Calculated properties

PET-OMat-S+D3(BJ) (machine-learned potential) predicts that NbCoSn half-Heusler (ε_biax = +0.75% in the (001) plane) has an energy relative to the unstrained structure of 1.932 meV atom⁻¹ and a ⟨σ∥⟩ (tension positive) of 2.399 GPa.
MACE-MPA-0 (machine-learned potential) predicts that LiZnSb (space group P4/nmm, tetragonal) (ε_biax = +1.5% in the (100) plane) has an energy relative to the unstrained structure of 1.378 meV atom⁻¹ and a ⟨σ∥⟩ (tension positive) of 0.688 GPa.
PET-MAD-S 1.6 (machine-learned potential) gives Ba₄BiSb (space group I4mm, tetragonal) (ε_biax = -0.8% in the (001) plane) an energy relative to the unstrained structure of 0.856 meV atom⁻¹ and a ⟨σ∥⟩ (tension positive) of -0.397 GPa.
DFT-PBEsol predicts that NaBaZrBiO6 (space group F-43m) (+1% biaxial strain in the (001) plane, other dimensions held) has an energy relative to the unstrained structure of 2.820 meV atom⁻¹ and a ⟨σ∥⟩ (tension positive) of 3.448 GPa.
DFT-PBEsol predicts that In2AlGaAs4 (space group Pm) (+1.5% uniaxial strain along [100], other dimensions held) has an energy relative to the unstrained structure of 1.913 meV atom⁻¹ and a σ (uniaxial, tension positive) of 1.599 GPa.
MACE-MPA-0 (machine-learned potential) predicts that Ge2N2O (space group Cmc21) (-1.5% uniaxial strain along [001], other dimensions held) has an energy relative to the unstrained structure of 2.074 meV atom⁻¹ and a σ (uniaxial, tension positive) of -3.148 GPa.
SevenNet-0 (machine-learned potential) gives GeSi₂N₄ (space group P2₁/m, monoclinic) (+2% biaxial strain in (001), no Poisson relaxation) an energy relative to the unstrained structure of 12.93 meV atom⁻¹ and a ⟨σ∥⟩ (tension positive) of 8.838 GPa.
PET-OMAD-S (machine-learned potential) predicts that a 2D form of HfSe₂ (strained -0.5% along both in-plane axes) has an energy relative to the unstrained structure of 0.575 meV atom⁻¹ and a mean in-plane 2D stress (positive = tensile) of -0.495 N/m.
revTPSS predicts that InGa₃AlSb₅ (space group R3m, rhombohedral) (ε_biax = -1% in the (0001) plane) has an energy relative to the unstrained structure of 2.092 meV atom⁻¹ and a ⟨σ∥⟩ (tension positive) of -1.070 GPa.
DFT-PBE predicts that MgLa2O4 (space group I4/mmm) (+1.6% uniaxial strain along [110]) has an energy relative to the unstrained structure of 1.784 meV atom⁻¹ and a σ (uniaxial, tension positive) of 2.610 GPa.
PBE+D3(BJ) predicts that AuBr (space group P42/ncm) (-0.75% uniaxial strain along [100]) has an energy relative to the unstrained structure of 0.071 meV atom⁻¹ and a σ (uniaxial, tension positive) of -0.139 GPa.
PET-MAD-S 1.6 (machine-learned potential) predicts that ordered Sc₀.₈In₀.₂N (space group R3̄m, rhombohedral) (uniaxial strain ε = +0.75% along [112̄0]) has an energy relative to the unstrained structure of 0.738 meV atom⁻¹ and a σ (uniaxial, tension positive) of 2.722 GPa.
DFT (LDA) predicts that cubic CsO4Cl (space group F-43m) (+2.4% biaxial strain in the (001) plane) has an energy relative to the unstrained structure of 2.441 meV atom⁻¹ and a ⟨σ∥⟩ (tension positive) of 0.965 GPa.
DFT-PBEsol gives Mg₂Ge₂N₃Cl₃ (space group R3, rhombohedral) (ε_biax = +2.4% in the (101̄0) plane) an energy relative to the unstrained structure of 7.872 meV atom⁻¹ and a ⟨σ∥⟩ (tension positive) of 3.528 GPa.
MACE-MPA-0 (machine-learned potential) gives Ta₂O₅ (space group Cm, monoclinic) (sheared by +3% between the [010] and [001] axes) an energy relative to the unstrained structure of 1.823 meV atom⁻¹ and a shear stress τ of 1.483 GPa.
GFN1-xTB (tight binding) predicts that ordered InP₀.₆₂₅As₀.₃₇₅ (space group Pm, monoclinic) (uniaxially strained by +2.4% along [100], zero transverse strain) has an energy relative to the unstrained structure of 5.358 meV atom⁻¹ and a σ (uniaxial, tension positive) of 2.608 GPa.
MACE-MPA-0 (machine-learned potential) gives selenospinel CuRh₂Se₄ (ε_biax = +1.6% in the (001) plane) an energy relative to the unstrained structure of 3.902 meV atom⁻¹ and a ⟨σ∥⟩ (tension positive) of 1.892 GPa.
DFT-PBEsol gives In₂AlAsSb₂ (space group P3m1, trigonal) (ε_biax = +1.6% in the (0001) plane) an energy relative to the unstrained structure of 4.569 meV atom⁻¹ and a ⟨σ∥⟩ (tension positive) of 1.474 GPa.
DFT-PBEsol predicts that rhombohedral Sb (space group R3̄m, rhombohedral) (ε_biax = -1% in the (0001) plane) has an energy relative to the unstrained structure of 1.969 meV atom⁻¹ and a ⟨σ∥⟩ (tension positive) of -0.991 GPa.
MACE-MPA-0+D3(BJ) (machine-learned potential) predicts that PbSiCl₆ (space group P312, trigonal) (sheared by +1.5% between the [112̄0] and [0001] axes) has an energy relative to the unstrained structure of 0.019 meV atom⁻¹ and a shear stress τ of 0.013 GPa.
DFT-r2SCAN gives CdZn3S2Te2 (space group Cmm2) (+1% biaxial strain in the (010) plane) an energy relative to the unstrained structure of 1.422 meV atom⁻¹ and a ⟨σ∥⟩ (tension positive) of 0.999 GPa.
DFT-PBEsol predicts that skutterudite IrSb₃ (uniaxial strain ε = +0.8% along [111]) has an energy relative to the unstrained structure of 0.710 meV atom⁻¹ and a σ (uniaxial, tension positive) of 1.152 GPa.
PET-OMat-S (machine-learned potential) gives NbVN₂ (space group P6̄, hexagonal) (ε_biax = +1.5% in the (0001) plane) an energy relative to the unstrained structure of 9.430 meV atom⁻¹ and a ⟨σ∥⟩ (tension positive) of 9.928 GPa.
rev-vdW-DF2 gives KLiTe (space group P4/nmm, tetragonal) (+3% biaxial strain in (001), no Poisson relaxation) an energy relative to the unstrained structure of 8.195 meV atom⁻¹ and a ⟨σ∥⟩ (tension positive) of 1.389 GPa.
PBE+D4 predicts that Ga₂AlAs₃ (space group Imm2, orthorhombic) (uniaxial strain ε = +1% along [010]) has an energy relative to the unstrained structure of 0.761 meV atom⁻¹ and a σ (uniaxial, tension positive) of 1.068 GPa.
DFT-PBEsol gives monoclinic Ag₂CO₃ (ε_biax = +1.5% in the (100) plane) an energy relative to the unstrained structure of 1.976 meV atom⁻¹ and a ⟨σ∥⟩ (tension positive) of 1.679 GPa.
PET-OMat-S (machine-learned potential) predicts that Y2PtPdBi2 (space group R3m) (+1.12% shear strain between [11-20] and [1-100]) has an energy relative to the unstrained structure of 0.409 meV atom⁻¹ and a shear stress τ of 0.463 GPa.
SevenNet-l3i5 (machine-learned potential) predicts that SrHfCu₁₀ (space group P6/mmm, hexagonal) (ε_biax = -0.75% in the (101̄0) plane) has an energy relative to the unstrained structure of 0.800 meV atom⁻¹ and a ⟨σ∥⟩ (tension positive) of -1.199 GPa.
GFN1-xTB (tight binding) predicts that ZrSe2 (space group P-3m1) (+2% uniaxial strain along [1-100]) (remark: doubtful: it relaxed to a cell whose proportions differ from the given one's by over 8%) has an energy relative to the unstrained structure of 2.136 meV atom⁻¹ and a σ (uniaxial, tension positive) of 1.416 GPa.
rigid-ion Morse (force field) predicts that SrCaTiO₄ (space group I4mm, tetragonal) (-3% biaxial strain in (001), no Poisson relaxation) has an energy relative to the unstrained structure of 23.98 meV atom⁻¹ and a ⟨σ∥⟩ (tension positive) of -10.67 GPa.
MACE-MPA-0 (machine-learned potential) predicts that Fe₂Pt₃Ni₃ (space group P4mm, tetragonal) (ε_biax = -0.75% in the (001) plane) has an energy relative to the unstrained structure of 1.353 meV atom⁻¹ and a ⟨σ∥⟩ (tension positive) of -2.213 GPa.
MACE-MPA-0 (machine-learned potential) predicts that ordered PbS₀.₆Te₀.₄ (space group R3̄m, rhombohedral) (ε_biax = -0.8% in the (0001) plane) has an energy relative to the unstrained structure of 0.730 meV atom⁻¹ and a ⟨σ∥⟩ (tension positive) of -0.479 GPa.